Calculated properties

crystal & system & method & remark & In 1s BE shift (initial state only) vs. mean In BE of the defect-free film [eV] & In 1s binding energy shift in the initial-state approximation, relative to the same atom without the defect [eV] \\
\hline
amorphous oxide with a metal composition of In:Ga:Zn = 2:1:2 & In atom (bonded to 5 O; 3.82 Å from the defect) (the higher in shift of 2 such) at interstitial H (charge -1; as H on metal; nearest metals Zn at 1.7 Å, Zn at 1.7 Å, In at 2.7 Å, In at 3.2 Å and Zn at 3.4 Å) & DFT-r2SCAN & not checked against measurements; a learned potential made the glass; usually not the lowest form at this charge; without the cell's charged background, about 0.2 eV higher per unit of positive charge; with the core hole its sign may differ & 0.12 & -0.13 \\
amorphous oxide with a metal composition of In:Ga:Zn = 3:1:2 & In atom (bonded to 5 O; 3.58 Å from the defect) at an O vacancy holding one H (charge -1; as H on metal; the missing O was bonded to 2 In, 1 Ga and 1 Zn; nearest metals Zn at 1.9 Å, Ga at 2.0 Å, In at 2.1 Å, In at 2.4 Å and Ga at 3.4 Å) & DFT-r2SCAN & not checked against measurements; a learned potential made the glass; it may ionize in a larger cell; metals trap two of the electrons, and in HSE06 such forms are almost never as stable as charge +1; without the cell's charged background, about 0.2 eV higher per unit of positive charge; with the core hole its sign may differ & 0.06 & 0.11 \\
amorphous InGaZnO4 & In atom (with a share of the trapped electrons; neighbours O at 2.15, 2.23, 2.31, 2.31 and 2.34 Å; nearest metal In at 2.81 Å; 2.98 Å from the defect) at interstitial H (charge -1; as a hydroxyl; nearest metals Zn at 2.2 Å, Zn at 2.3 Å, Ga at 2.4 Å, In at 2.7 Å and In at 3.0 Å) & DFT-r2SCAN & not checked against measurements; a learned potential made the glass; it may ionize in a larger cell; metals trap two of the electrons, and in HSE06 such forms are almost never as stable as charge +1; includes a lasting rearrangement of the glass; without the cell's charged background, about 0.2 eV higher per unit of positive charge; with the core hole its sign may differ & -0.08 & -0.04 \\
amorphous In-Zn oxide (In:Zn = 1:1) & In atom (bonded to 5 O; 3.42 Å from the defect) at interstitial H (charge +1; as a hydroxyl; nearest metals In at 2.6 Å, In at 2.6 Å, In at 2.7 Å, In at 2.8 Å and In at 2.8 Å) & DFT-r2SCAN & not checked against measurements; a learned potential made the glass; includes a lasting rearrangement of the glass; without the cell's charged background, about 0.2 eV higher per unit of positive charge; with the core hole its sign may differ & -0.06 & 0.14 \\
amorphous-phase In2O3 & In atom (bonded to 6 O; 3.95 Å from the defect) at an O vacancy holding one H (charge +1; as H on metal; the missing O was bonded to 3 In; nearest metals In at 2.1 Å, In at 2.3 Å, In at 3.1 Å, In at 3.7 Å and In at 3.9 Å) & DFT-r2SCAN & not checked against measurements; a learned potential made the glass; includes a lasting rearrangement of the glass; without the cell's charged background, about 0.2 eV higher per unit of positive charge; with the core hole its sign may differ & 0.04 & -0.04 \\
amorphous In-Ga-Zn oxide (In:Ga:Zn = 10:1:1) & In atom (bonded to 5 O; 3.81 Å from the defect) at an O vacancy holding one H (charge +1; as H on metal; the missing O was bonded to 3 In; nearest metals In at 2.1 Å, In at 2.2 Å, In at 2.3 Å, In at 3.5 Å and In at 3.8 Å) & DFT-r2SCAN & not checked against measurements; a learned potential made the glass; without the cell's charged background, about 0.2 eV higher per unit of positive charge; with the core hole its sign may differ & -0.08 & 0.04 \\
amorphous In-Ga-Zn oxide (In:Ga:Zn = 4:2:3) & In atom (bonded to 4 O; to 5 O without the defect; 2.73 Å from the defect) at an O vacancy holding one H (charge +1; as H on metal; the missing O was bonded to 3 In and 1 Zn; nearest metals In at 2.1 Å, In at 2.3 Å, Zn at 2.4 Å, In at 2.7 Å and Zn at 3.1 Å) & DFT-r2SCAN & not checked against measurements; a learned potential made the glass; without the cell's charged background, about 0.2 eV higher per unit of positive charge; with the core hole its sign may differ & 0.40 & 0.20 \\
amorphous oxide with a metal composition of In:Ga:Zn = 5:1:3 & In atom (bonded to 5 O; 3.86 Å from the defect) at an O vacancy holding two H (charge +2; as one H on metal and a hydroxyl; the missing O was bonded to 3 In and 1 Zn; nearest metals In at 2.0 Å, In at 2.5 Å, In at 2.6 Å, Zn at 2.6 Å and In at 3.6 Å) & DFT-r2SCAN & not checked against measurements; a learned potential made the glass; without the cell's charged background, about 0.2 eV higher per unit of positive charge; with the core hole its sign may differ & 0.63 & 0.09 \\
amorphous In-Ga oxide (In:Ga = 3:1) & In atom (bonded to 6 O; 3.68 Å from the defect) at an O vacancy (charge 0; the missing O was bonded to 2 In and 1 Ga; nearest metals Ga at 1.6 Å, In at 2.0 Å, In at 2.6 Å, In at 2.9 Å and In at 3.7 Å) & DFT-r2SCAN & not checked against measurements; a learned potential made the glass; with the core hole its sign may differ & -0.06 & 0.06 \\
amorphous In-Ga oxide (In:Ga = 1:2) & In atom (bonded to 5 O; 3.02 Å from the defect) at interstitial H (charge -1; as H on metal; nearest metals In at 1.8 Å, In at 2.0 Å, Ga at 2.8 Å, In at 3.0 Å and In at 3.6 Å) & DFT-r2SCAN & not checked against measurements; a learned potential made the glass; usually not the lowest form at this charge; includes a lasting rearrangement of the glass; without the cell's charged background, about 0.2 eV higher per unit of positive charge; with the core hole its sign may differ & -0.07 & 0.07 \\
amorphous oxide with a metal composition of In:Ga:Zn = 1:2:1 & In atom (bonded to 5 O; 3.91 Å from the defect) at an O vacancy holding one H (charge -1; as H on metal; the missing O was bonded to 1 In and 2 Ga; nearest metals In at 1.6 Å, Ga at 1.7 Å, Ga at 2.0 Å, Zn at 3.4 Å and In at 3.8 Å) & DFT-r2SCAN & not checked against measurements; a learned potential made the glass; metals trap two of the electrons, and in HSE06 such forms are almost never as stable as charge +1; without the cell's charged background, about 0.2 eV higher per unit of positive charge; with the core hole its sign may differ & -0.08 & -0.11 \\
amorphous In-Ga-Zn oxide (In:Ga:Zn = 2:1:1) & In atom (bonded to 5 O; 3.79 Å from the defect) at interstitial H (charge -1; as a hydroxyl; nearest metals Ga at 2.4 Å, In at 2.7 Å, In at 2.7 Å, In at 2.8 Å and In at 2.8 Å) & DFT-r2SCAN & not checked against measurements; a learned potential made the glass; metals trap two of the electrons, and in HSE06 such forms are almost never as stable as charge +1; without the cell's charged background, about 0.2 eV higher per unit of positive charge; with the core hole its sign may differ & -0.24 & -0.10 \\
amorphous oxide of In and Zn in the atomic ratio 1:3 & In atom (bonded to 6 O; 2.62 Å from the defect) at interstitial H (charge +1; as a hydroxyl; nearest metals Zn at 2.3 Å, Zn at 2.3 Å, Zn at 2.5 Å, Zn at 2.5 Å and In at 2.6 Å) & DFT-r2SCAN & not checked against measurements; a learned potential made the glass; without the cell's charged background, about 0.2 eV higher per unit of positive charge; with the core hole its sign may differ & 0.02 & 0.13 \\
amorphous oxide with a metal composition of In:Ga:Zn = 5:1:6 & In atom (bonded to 5 O and 1 H; to 6 O without the defect; 1.89 Å from the defect) at an O vacancy holding two H (charge +2; as one H on metal and a hydroxyl; the missing O was bonded to 1 In and 3 Zn; nearest metals Zn at 1.8 Å, In at 2.0 Å, Zn at 2.4 Å, Zn at 2.4 Å and In at 3.6 Å) & DFT-r2SCAN & not checked against measurements; a learned potential made the glass; includes a lasting rearrangement of the glass; without the cell's charged background, about 0.2 eV higher per unit of positive charge; with the core hole its sign may differ & -0.02 & 0.39 \\
amorphous oxide with a metal composition of In:Ga:Zn = 3:1:1 & In atom (bonded to 6 O; 3.89 Å from the defect) at interstitial H (charge +1; as a hydroxyl; nearest metals In at 2.6 Å, In at 2.6 Å, In at 3.0 Å, Ga at 3.2 Å and In at 3.8 Å) & DFT-r2SCAN & not checked against measurements; a learned potential made the glass; without the cell's charged background, about 0.2 eV higher per unit of positive charge; with the core hole its sign may differ & 0.21 & 0.10 \\
amorphous In-Ga-Zn oxide (In:Ga:Zn = 4:1:1) & In atom (bonded to 5 O; 2.45 Å from the defect) at interstitial H (charge -1; as a hydroxyl; nearest metals In at 2.4 Å, In at 2.4 Å, In at 2.5 Å, In at 2.9 Å and Ga at 3.0 Å) & DFT-r2SCAN & not checked against measurements; a learned potential made the glass; metals trap two of the electrons, and in HSE06 such forms are almost never as stable as charge +1; includes a lasting rearrangement of the glass; without the cell's charged background, about 0.2 eV higher per unit of positive charge; with the core hole its sign may differ & 0.29 & -0.01 \\